| Crystal | Space group | Theory | Calculated band gap [eV] |
|---|---|---|---|
| PtSbS3 | C2/m | GGA-PBEsol | 0.00 |
| ScGa3Al2N6 | P3m1 | PBE+SOC | 2.67 |